r2SCAN run on Ta₂BAs (P6₃/mmc, hexagonal) finished: principal EFG component Vzz at the Ta site = -2.75 ×10²¹ V/m², asymmetry parameter η of the Ta EFG tensor = 0.00, modulus of the tantalum nuclear quadrupole coupling e²Qq/h = 211 MHz, highest Ta NQR frequency = 45.1 MHz, principal EFG component Vzz at the B site = 0.13 ×10²¹ V/m², asymmetry parameter η of the B EFG tensor = 0.00
r2SCAN run on CaSbO2I (P21/m) finished: principal EFG component Vzz at the Ca site = -2.83 ×10²¹ V/m², asymmetry parameter η of the Ca EFG tensor = 0.27, modulus of the calcium nuclear quadrupole coupling e²Qq/h = 2.79 MHz, highest Ca NQR frequency = 0.594 MHz, principal EFG component Vzz at the Sb site = -32.5 ×10²¹ V/m², asymmetry parameter η of the Sb EFG tensor = 0.60